Crystal & Symmetry & System & Theory & Remark & Result \\
\hline
ferroelectric orthorhombic hafnium dioxide & - & Ti–vacancy defect pair (Ti_Hf–V_O), charge -2, spin 1, on the O site with 4 Hf at a mean 2.18 Å, about C1 symmetry, nucleus: Hf with 6 O at 2.06 to 2.32 Å, 3.32 Å from the atom with the most spin & HSE06 & the electron may be partly the host's own & spin density integrated over the atom's Voronoi cell 0.026 electrons; Nd↑ − Nd↓ in the atom's PAW sphere 0.016 electrons \\
ordered Hf0.5Zr0.5O2 & Pc & F–W defect pair (F_O–W_Hf), polar orthorhombic phase, Hf and Zr in alternate (001) planes, charge 0, spin 3/2, on the O site with 2 Hf and 1 Zr at a mean 2.11 Å, about C1 symmetry, nucleus: F with 1 W at 2.20 Å, 1 Zr at 2.28 Å, 1 Hf at 2.32 Å and 1 O at 2.52 Å, part of the defect, 2.2 Å from the atom with the most spin & PBEsol on HSE06 geometries & - & spin density integrated over the atom's Voronoi cell 0.078 electrons \\
4H-silicon carbide & P63mc & complex of a C-on-Si antisite and a vanadium-for-Si substitution, 4H polytype, charge 0, spin 1/2, on the quasi-cubic site of Si and the quasi-cubic site of Si, about C1 symmetry, nucleus: V with 4 C at 1.96 to 1.99 Å, part of the defect and with the most spin & PBEsol on HSE06 geometries & - & spin density integrated over the atom's Voronoi cell 0.892 electrons \\
monoclinic zirconium oxide & - & Ir-for-Zr substitution (Ir_Zr), charge +2, spin 3/2, about C1 symmetry, nucleus: Ir with 6 O at 1.87 to 2.01 Å, part of the defect and with the most spin & DD-PBE0 on HSE06 geometries & - & spin density integrated over the atom's Voronoi cell 1.607 electrons \\